DFT results

dissociation of Rh(hfac)(CO)* into Rh(CO)* and hfac* on Rh(111), hfac: hexafluoroacetylacetonate by r2SCAN+rVV10//rev-vdW-DF2 (remark: this method puts whole depositions too far uphill; the slab's lower magnetic state isn't used) => surface reaction energy ΔE, each adsorbate in its own cell 0.14 eV
pristine Mo(110), reaction BuNH2 → C4H10N* + H* (by N-H scission; BuNH2 = butylamine), 1.12 nm² cell by RPBE//r2SCAN+rVV10 (remark: not checked against measurements) => ΔE_r for forming the adsorbed products from the non-interacting reactants -0.94 eV